compound & symmetry & system & theory & remark & result \\
\hline
Si & - & substitutional boron atom paired with chromium in an interstitial position, charge +1, spin 2, about Cs symmetry, nucleus: Si with 4 Si at 2.35 to 2.36 Å, 4.81 Å from the atom with the most spin, mean of 3 alike & r²SCAN on HSE06 geometries & - & net spin on the atom (in its Voronoi cell) 0.016 electrons \\
zinc-blende Si0.5Ge0.5 & - & hydrogen in an interstitial position, an ordered alloy, charge 0, spin 1/2, about C3v symmetry, nucleus: Si with 4 Ge at 2.40 to 2.41 Å and 1 H at 2.54 Å, 5.92 Å from the atom with the most spin, mean of 3 alike & DD-PBE0 on HSE06 geometries & this charge is never the stable one; probably depends on the cell's size; sensitive to the k-mesh & net spin on the atom (in its Voronoi cell) 0.014 electrons \\
zinc-blende GaAs & F-43m & vacancy of Ga next to interstitial H, charge -1, spin 1/2, about Cs symmetry, nucleus: As with 4 Ga at 2.45 to 2.47 Å, 4.14 Å from the atom with the most spin, mean of 2 alike & HSE06 hybrid DFT & probably depends on the cell's size & net spin on the atom (in its Voronoi cell) 0.024 electrons; net s spin on the atom (in its PAW sphere) 0.001 electrons; net p spin on the atom (in its PAW sphere) 0.015 electrons \\
alpha-quartz SiO2 & - & gallium at the silicon position, charge +1, spin 1, about C1 symmetry, nucleus: Si with 4 O at 1.58 to 1.69 Å, 1.69 Å from the atom with the most spin, the higher in isotropic coupling's size of 2 such & HSE06 hybrid DFT & HSE06, which gave the structure, may spread the hole too far & net spin on the atom (in its Voronoi cell) -0.015 electrons; net s spin on the atom (in its PAW sphere) -0.004 electrons; net p spin on the atom (in its PAW sphere) -0.011 electrons; net d spin on the atom (in its PAW sphere) -0.003 electrons \\
4H-SiC & - & missing silicon atom paired with hydrogen in an interstitial position, 4H polytype, charge 0, spin 3/2, on the hexagonal site of Si, about C3v symmetry, nucleus: Si with 4 C at 1.84 to 1.89 Å, 1.84 Å from the atom with the most spin, mean of 6 alike & HSE06 hybrid DFT & a state with opposed spins is lower; not HSE06's ground state & net spin on the atom (in its Voronoi cell) 0.010 electrons; net s spin on the atom (in its PAW sphere) -0.004 electrons; net p spin on the atom (in its PAW sphere) -0.009 electrons; net d spin on the atom (in its PAW sphere) 0.012 electrons \\
m-HfO2 & - & fluorine in an interstitial position paired with hydrogen in an interstitial position, charge +1, spin 1/2, about C1 symmetry, nucleus: F with 2 O at 2.12 to 2.29 Å and 3 Hf at 2.22 to 2.48 Å, part of the defect, 2.12 Å from the atom with the most spin & HSE06 hybrid DFT & - & net spin on the atom (in its Voronoi cell) 0.078 electrons; net s spin on the atom (in its PAW sphere) 0.004 electrons; net p spin on the atom (in its PAW sphere) 0.071 electrons \\
β-Si3N4 & - & titanium in an interstitial position, charge 0, spin 1, about Ci symmetry, nucleus: Ti with 6 N at 2.44 to 2.46 Å and 6 Si at 2.71 to 2.81 Å, part of the defect and with the most spin & DD-PBE0 on HSE06 geometries & this charge is never the stable one & net spin on the atom (in its Voronoi cell) 1.616 electrons \\
Si2N2O & Cmc21 & F on O's site next to a vacancy of N, charge -1, spin 1/2, about C1 symmetry, nucleus: Si with 1 O at 1.64 Å, 2 N at 1.74 to 1.76 Å and 1 Si at 2.52 Å, 3.6 Å from the atom with the most spin & PBEsol on HSE06 geometries & - & net spin on the atom (in its Voronoi cell) 0.091 electrons \\
HfSiO4 & I41/amd, #141 & oxygen divacancy, charge +1, spin 1/2, about C2v symmetry, nucleus: Hf with 6 O at 2.09 to 2.21 Å, 2.93 Å from the atom with the most spin & PBEsol on HSE06 geometries & - & net spin on the atom (in its Voronoi cell) 0.112 electrons \\